Sc$_3$Se [I$\bar{4}$, No. 82] was studied in HSE, where its calculated band gap equals 0.0 eV. InSbSe$_3$ [P3m1, No. 156] was studied in HLE17, where its calculated band gap equals 0.9 eV. In experiments on InSbSe3 (α, orthorhombic), the band gap is 1.1 eV. Within GGA-PBEsol, SrCa$_2$Zn$_2$Ga$_2$ (11$\bar{2}$0) [R$\bar{3}$m, No. 166] (6.7-Å-thick slab) is found to have a calculated band gap of 0.0 eV. Within MS1, BaPb$_4$Te$_2$S$_3$ [Imm2, No. 44] is found to have a calculated band gap of 0.9 eV.